DFT results

According to SevenNet-0+D3(BJ) (machine-learned potential), LiAgF2 (R-3m, rhombohedral) has a V/N of 12 A^3/atom.

At the DFT (PBE) level, CuIn4 (I4/mmm, tetragonal) (under uniaxial strain of +3% in the [001] direction, other dimensions fixed) shows a calculated electronic band gap of 0.0 eV.

According to DFT-LDA, NiPdGe2 (Pmn21) (-4.5% biaxial strain in the (001) plane, other dimensions held) has an electronic DOS in a window of about ±0.2 eV centered on the Fermi energy of 0.256 states/eV per atom, a total energy per atom referenced to zero strain of 74.80 meV per atom and a mean in-plane normal stress in the tension-positive convention of -21.16 GPa.

At the r2SCAN meta-GGA level, Nb3Mo2N5 (C2/m, monoclinic) shows an electronic DOS in a window of about ±0.2 eV centered on the Fermi energy of 0.461 states/eV per atom.

At the DFT-LDA level, LiNi6P4 (P-6m2) shows a formation energy of -0.7 eV per atom.

At the PBE+D3(BJ) level, VMoSe3S (P3m1) shows a V/N of 19 A^3/atom.

According to RPBE, Ba2TiTaO6 (P4/mmm, tetragonal) has a magnetization M of 0.0 μB per atom.

At the GLLB-SC level, SnHfSiO6 (P2, monoclinic) shows a calculated electronic band gap of 6.8 eV.